Calculated properties

Rb3Te in Pnma, wavelength: 555, thickness: 200 by r2SCAN, for the best-conducting or the mean polarisation => photon energy at which transitions between bands give an ε2 of 1 for the best-conducting or the mean polarisation 0.48 eV
Sn2WSe2 in P63/mmc by r2SCAN, for the best-conducting or the mean polarisation => photon energy at which transitions between bands give an ε2 of 1 for the best-conducting or the mean polarisation 0.40 eV